Calculated properties

initially bare Cu(111), after adsorbing 4.6 N per nm², 0.66 nm² cell by r²SCAN+rVV10 (remark: a rebuilt layer, which a real surface needn't reach; from a provisional projection) => mean N-Cu ICOHP for added N bonded to 4 Cu -3.06 eV, average covalent bond order ICOBI between N and Cu for newly added N bonded to 4 Cu 0.39